Calculated properties

formula & system & theory & remark & decadic logarithm of the forward rate coefficient in s⁻¹ at 200 °C & decadic logarithm of the forward rate coefficient in s⁻¹ at 300 °C & decadic logarithm of the forward rate coefficient in s⁻¹ at 400 °C & log10 of the reverse rate constant in s⁻¹ at 300 °C, per site at unit coverages \\
\hline
reaction Ru(chd)(CO)2* → Ru(CO)2* + chd* on Ru(0001) & chd: 1,3-cyclohexadiene & harmonic transition-state theory on rev-vdW-DF2 & this method missed its lab check on barriers; DFT didn't follow the whole path; the saddle is mainly another motion than the bond's breaking & 0.3 & 2.6 & 4.3 & 0.7 \\
the reaction SiN* → N* + Si* on Mo(321) & - & harmonic transition-state theory on rev-vdW-DF2 & this method missed its lab check on barriers; the barrier may be too low, as DFT didn't follow the whole path & 8.9 & 9.6 & 10.1 & 5.6 \\